optB88-vdW//r2SCAN+rVV10 predicts that bis(diethylamino)silane adsorbed on a full inhibitor layer of aniline (bound by aniline → C6H6N* + ½ H2; 2.0 per nm²) on clean (110) surface of tungsten (1.48 nm² supercell) (remark: not checked against measurements) has a molecular adsorption energy (negative if bound) of -1.76 eV.
vdW-DF2 predicts that Ti(OiPr)4 adsorbed on Ru(0001), with a quarter layer of O in hcp hollows (2×2) (undissociated, 0.57 molecules/nm²) has a shortest bond from adsorbate Ti to surface O of 2.18 Å.
DFT-LDA gives La-doped zinc-blende Al0.75Sc0.25N (2.08% of cations replaced) (0 GPa, Al35Sc12LaN48 quasirandom supercell, single configuration) (remark: not checked against measurements) an energy relative to the wurtzite phase of 105.7 meV per formula unit.
r2SCAN meta-GGA gives the Mg_In defect in rhombohedral indium gallium zinc oxide (R3m) a unpaired electrons (charge +1) of 0.0, a unpaired electrons (charge 0) of 1 and a unpaired electrons (charge -1) of 0.0.
r2SCAN with HSE06 band edges predicts that the Mo_i defect in gallium nitride (remark: a lower state may be missing; a further charge may be stable) has a highest stable charge of 4 e and a lowest stable charge of 0.00 e.
transition-state theory on rev-vdW-DF2//r2SCAN+rVV10 (no better than guessing on published processes) gives the initial uptake of MoCl5 after the inhibitor trimethoxy(propyl)silane (100 Pa; a layer with a one-molecule gap in each cell wherever it stays) on bare (001)-oriented C54 TiSi2 compared to amorphous SiO2 having 4.1 OH sites per square nanometer (10 Pa precursor partial pressure) (remark: this method missed its lab check on sticking probabilities; first steps on ideal surfaces, not a film's selectivity; one patch of a glass that a learned potential made; the slab has a lower form; this approach missed its lab check on selectivity; uptake on SiO2 may be too low; uptake on TiSi2(001) is rough) a log10 of the uptake rate on TiSi2(001) over that on SiO2 (250 °C) of 2.0, a log10 of the uptake rate on TiSi2(001) over that on SiO2 (400 °C) of 2.5 and a log10 of the uptake rate on TiSi2(001) over that on SiO2 (550 °C) of 2.8.
ωB97M-V/SMD//B3LYP-D4 gives the aqueous cleavage of the Si-N bond of Si(OH)-NH at a corner of the cage Si4(NH)6, whose other corners bear H (a cluster model of silicon nitride) by acid hydrolysis with H3O⁺ (extra explicit waters: 3, etchant: 1 M, mechanism: associative) (remark: this method missed its lab check; ωB97M-V's Si-N barriers are far below those from measured etch rates) a Gibbs energy barrier at 25 °C (largest rise from the reactants or any minimum reached first) of 19.0 kJ/mol and a log10 of the Eyring rate per bond in s⁻¹ (25 °C, 1 mol/L of etchant) of 9.5.
ωB97M-V/SMD//B3LYP-D4 with 12 explicit outer waters predicts that Ge(C6H4O2)(OH)3⁻ (aq) (trigonal bipyramidal, singlet, ligand bound by 2 phenolic O; ligand, in any protonation state: catecholate) has a total intrinsic atomic orbital charge on the outer waters of -0.27 e.
ωB97M-V/SMD//B3LYP-D4 predicts that Si(OH)3-H oxidation at the Si-H bond (oxidant: AcOOH, solvent: water) (3 extra explicit H2O, [etchant] = 1 M, multistep oxidation pathway) (remark: this method missed its lab check; probably too high, as this functional overestimates saddles with a long O-O bond) has a Gibbs energy of the third transition state relative to the separated reactants (H-O forms, Si-H breaks, O-O breaks and 2 H transfers, 25 °C) of 103.0 kJ/mol.
transition-state theory on RPBE with rev-vdW-DF2's prefactor predicts that a single H adatom on bare β-Mo2N(001) (remark: the same calculation in r2SCAN+rVV10 missed its lab check on barriers) has a rate per path of hopping in the second easiest direction (25 °C) of 4.6e+07 s⁻¹, a rate per path of hopping in the second easiest direction (100 °C) of 6e+08 s⁻¹, a rate per path of hopping in the second easiest direction (250 °C) of 1.1e+10 s⁻¹ and a rate per path of hopping in the second easiest direction (400 °C) of 5.6e+10 s⁻¹.
DFT-LDA gives orthorhombic Pca2₁ HfO2 ((011) film, +2% biaxial strain, lowest-barrier unconstrained switching path found, 32 f.u.) (remark: not checked against measurements) a switching barrier of 25.5 meV per formula unit.
transition-state theory on ωB97M-V//PBE0-D3(BJ) predicts that the gas-phase reaction SnH3(OtBu) → SnH2 + tBuOH (remark: not checked against measurements) has a log10 of the high-pressure rate constant in s⁻¹ (200 °C) of -8.9, a log10 of the high-pressure rate constant in s⁻¹ (300 °C) of -5.0 and a log10 of the high-pressure rate constant in s⁻¹ (400 °C) of -2.3.
scalar-relativistic r2SCAN gives a neutral gas-phase Br atom (spin-unrestricted, lowest state obtained) a net number of unpaired spins of 1 and a highest occupied orbital energy of -7.75 eV.
r2SCAN+rVV10 gives a rearranged form of bare β-Si3N4(0001), after replacing 2 N by 3 O at 2.0 places per nm² (1.50 nm² surface cell) (remark: a rebuilt layer, which a real surface needn't reach) a mean Bader charge before the modification (surface Si bonded to 1 O of the added atoms) of 3.16 e, a mean Bader charge after the modification (surface Si bonded to 1 O of the added atoms) of 3.21 e, a mean length of the intact back bonds to N before the modification (surface Si bonded to 1 O of the added atoms) of 1.752 Å and a mean length of the intact back bonds to N after the modification (surface Si bonded to 1 O of the added atoms) of 1.738 Å.
r2SCAN meta-GGA gives the C_O-Al_Si associate in alpha-quartz silica (charge +3, C1 symmetry, atom: the defect's C, with 1 O and 1 Si as neighbours) (remark: the structure may be metastable in r2SCAN) an on-site force constant (stiffest axis, with all other atoms held) of 144.8 eV/Å², an on-site force constant (middle axis, with all other atoms held) of 5.56 eV/Å² and an on-site force constant (softest axis, with all other atoms held) of 4.54 eV/Å².
ωB97M-V/SMD//B3LYP-D4 gives the first transition state in the aqueous cleavage of the Sn-N bond of Sn(OH)3-NHSn(OH)3 (a cluster model of the oxidised surface of a nitride of Sn) by HCl (3 further explicit waters, etchant at 1 mol/L, its parts already together, a path on which the metal first binds the new group; at this point: Sn-Cl forms) a Sn-N Wiberg bond order (bond to the leaving group) of 0.54, an intrinsic atomic orbital charge on the central Sn of 1.92 e, an intrinsic atomic orbital charge on the leaving N of -0.96 e and a Sn-Cl Wiberg bond order (forming bond) of 0.12.
ωB97M-V//ωB97X-D3(BJ) predicts that gaseous AlFCl (name: chlorofluoroaluminium) has an adiabatic ionization energy of 8.11 eV.
GGA-PBEsol gives the band of the symmetric Si-Cl stretch of Cl bonded to Si (mixed with the motion of the slab's own bonds; Si-Si stretch of Si bonded to three Cl and Si; one mode per cell) at the reacting site after the step Si-H* + SiCl4 → Si-SiCl3* + HCl on (2×1)-reconstructed Si(100) surface with each dimer atom capped by a single H (cell area 1.2 nm²) (remark: not checked against measurements; the product may have lower forms; less sure, as it couples to atoms that were held) an infrared intensity (per cell, field normal to the surface) of 7.5 km/mol.
r2SCAN+rVV10 gives the reaction [C4H7O]* + MoCl5 → Cl* + [C4H7O]MoCl4* at a full inhibitor layer of butanal (bound by butanal → C4H7O* + ½ H2; 5.6 per nm²), less one molecule per cell, on bare TiN(100) (1.78 nm² cell) (remark: not checked against measurements; in the adsorbed product the ligand only bridges to the surface; other bonds change too) a reaction energy (from the separated reactants to the adsorbed products) of -3.34 eV.
r2SCAN meta-GGA predicts that vacant O site near the boundary between non-crystalline HfO2 and non-crystalline In2O3 (0.3 Å into the amorphous In2O3 from interface 2, total charge 0, reaction: the O vacancy + H2 → 2 H on its cations) (remark: one path at one site in one model; an end point may not be fully relaxed; not checked against measurements) has a reverse barrier of 0.77 eV.
RPBE//rev-vdW-DF2 predicts that the transfer of one hydrogen atom from C2H2* to the surface, leaving CHC*, on I-modified NiAl(110) (Al/Ni-terminated, 3.2 preadsorbed I/nm²) (surface cell area 0.94 nm²) (remark: the barrier may be too high, as the path starts above the reactants' lowest state) has an activation barrier from the adsorbed reactant of 1.67 eV, a reverse activation barrier from the separately adsorbed products of 1.00 eV and an energy of the transition state less that on the clean surface, both relative to the gas of 0.02 eV.
r2SCAN+rVV10 predicts that one Ne atom in amorphous phase of TiO2 (closest guest–host pair Ne···O at 2.18 Å, in one cell's bottleneck, bounded by a ring of 7 Ti plus 7 O and centred 1.62 Å from the nearest atom of the glass without the guest) (remark: not checked against measurements; a learned potential made the glass; bonds of the glass change; the barrier is only a lower bound for its path) has a barrier to permeation (highest point of the easiest path through the glass, relative to the free gas) of 1.96 eV, a barrier to diffusion (highest point of the easiest path through the glass, relative to the lowest site) of 1.78 eV and a zero-point correction to the barrier to permeation of 0.04 eV.
scalar-relativistic r2SCAN predicts that the Sn + I system (two neutral atoms in free space) (state: lowest found, energy reference: free atoms) (remark: not checked against measurements) has an interaction energy (2.4 Å apart) of -2.460 eV.
r2SCAN (VASP) predicts that Se on As's site at the intrinsic stacking fault on (111) in cubic indium arsenide (F-43m) (in the q = +1 charge state) (remark: not checked against measurements; uncertain by about 0.005 eV from the potential step across the fault) has a segregation energy (on the site nearest the fault plane, negative if bound, from the side of the polar fault on which the guest's energy is lower) of -0.001 eV and a segregation energy (on the lowest site near the fault, negative if bound, from the side of the polar fault on which the guest's energy is lower) of -0.008 eV.
DD-PBE0 on HSE06 geometries predicts that the Al_Ge defect in tetragonal germanium dioxide (charge 0, spin 1/2, about Cs symmetry, nucleus: O with 3 Ge at 1.89 to 1.90 Å, 2.66 Å from the atom with the most spin, mean of 2 alike) has an isotropic ¹⁷O hyperfine coupling a of -2.65 MHz, an axial ¹⁷O hyperfine coupling b (A∥ = a + 2b) of -5.08 MHz, a quadrupole coupling eQVzz/h of ¹⁷O of 7.62 MHz and a net spin on the atom (in its Voronoi cell) of 0.025 electrons.
transition-state theory on ωB97M-V//PBE0-D3(BJ) predicts that the gas-phase reaction BMe2(NEt2) → BMe2(NHEt) + C2H4 (remark: not checked against measurements) has a log10 of the high-pressure rate constant in s⁻¹ (200 °C) of -24.6, a log10 of the high-pressure rate constant in s⁻¹ (300 °C) of -17.9 and a log10 of the high-pressure rate constant in s⁻¹ (400 °C) of -13.2.
harmonic transition-state theory on RPBE//rev-vdW-DF2 predicts that the dissociation of SiClF3* into SiClF2* and F* on Si-terminated hexagonal MoSi2(10-11) (remark: the reactant is unbound in this method, so this means little) has a log10 of the forward rate constant in s⁻¹ (200 °C) of -0.1, a log10 of the forward rate constant in s⁻¹ (300 °C) of 2.0 and a log10 of the forward rate constant in s⁻¹ (400 °C) of 3.5.
r2SCAN + Boltzmann transport gives IrO2-capped fcc Ir(110) with a thin, melt-quenched cap (areal atomic density of layer 43 nm⁻², 2 samples averaged, 125 Å² periodic surface cell) (remark: this method missed its lab check; a learned potential made the layer) a diffuseness 1 - p of electron scattering (share of drift momentum lost, 0 if specular) of 0.844, an added resistivity times thickness per surface of a thick film (averaged over current directions) of 5.89 μΩ cm nm, an added resistivity times thickness per surface of a thick film (current along [1-10]) of 4.78 μΩ cm nm and an added resistivity times thickness per surface of a thick film (current along [001]) of 7.01 μΩ cm nm.
PBEsol ΔSCF on r2SCAN+rVV10 geometries gives an O atom (bonded to H and C, and to Ir of the surface; donating an H bond to O) of intact adsorbed acetylacetone (enol) on Ir(111) with one fcc-bound O atom per four top-layer Ir atoms (2×2 periodicity) (adsorbed at an areal density of 0.98/nm²) (remark: its lab check passed, but had no case like this; a bond of the surface opens) a core-level O 1s binding energy (from the Fermi level, calibrated to one measured line) of 531.60 eV.
GGA-PBEsol predicts that the bcc Ta symmetric tilt GB (Σ57, rotation axis [1-10], GB plane (774)) (remark: the same calculation in r2SCAN missed its lab check) has a grain boundary energy of 1.510 J/m².
ωB97M-V/SMD//B3LYP-D4 gives the aqueous oxidation of the Si-Si bond of SiH2-SiH2 in the ring SiH2(SiH2)3 (a cluster model of amorphous silicon) by peracetic acid (3 further explicit waters, etchant at 1 mol/L, multistep oxidation) (remark: this method missed its lab check; in ωB97M-V/SMD it lies below a neighboring minimum, so is no barrier from that side) a Gibbs energy of the first transition state relative to the separated reactants (Si-O forms and 2 H transfers, 25 °C) of 76.5 kJ/mol.
PBEsol (partly with r2SCAN force constants) + T-matrix and Boltzmann transport predicts that the Fe_Zn defect in zinc oxide (charge state +1, 5 unpaired electrons, free-carrier scattering neglected, defect concentration 1 × 10²⁰ cm⁻³) (remark: the same calculation in r2SCAN missed its lab check on dopants that give free carriers; the defect's scattering is probably a little low; leaves out scattering by the defect's spin or reorientation) has a mean phonon-defect scattering rate from the force-constant change alone (1.5 THz) of 0.25 ns⁻¹, a mean phonon-defect scattering rate from the force-constant change alone (2 THz) of 0.88 ns⁻¹, a mean phonon-defect scattering rate from the force-constant change alone (3 THz) of 9.1 ns⁻¹ and a mean phonon-defect scattering rate from the force-constant change alone (4 THz) of 13 ns⁻¹.